Simulation summary

Task: estimate the r2SCAN+rVV10 result for YScSCl2 [P3m1].
Answer: formation energy -2.33 eV per atom

Q: What does r²SCAN give for Li2SiN2 [I-42d]?
A: The formation energy is -1.12 eV per atom.

Q: What does r²SCAN give for ordered Ba0.5Sr0.5CdS2 [Pmc2_1]?
A: The formation energy is -1.60 eV per atom.

Q: What does r²SCAN give for CaPt5P [P4/mmm]?
A: The formation energy is -0.65 eV per atom.